amorphous In-Ga-Zn-O (In:Ga:Zn = 4:1:1), O atom (bonded to 1 In, 1 Ga and 1 Zn; to 1 In, 1 Ga and 2 Zn without the defect; 3.44 Å from the defect) at interstitial H (charge -1; as H on metal; nearest metals Zn at 1.6 Å, In at 2.4 Å, Ga at 2.9 Å, In at 3.0 Å and In at 3.0 Å); r²SCAN (remark: not checked against measurements; a learned potential made the glass; usually not the lowest form at this charge; without the cell's charged background, about 0.2 eV higher per unit of positive charge; with the core hole its sign may differ); O 1s BE shift (initial state only) vs. mean O BE of the defect-free film -0.12 eV; initial-state chemical shift of the O 1s XPS binding energy from the same atom's defect-free value -0.11 eV